First-principles data

r²SCAN+rVV10 gives MgBe3Te4 in Pmn21 a density of 4.67 g/cm³ and a cohesive energy of 3.49 eV/atom.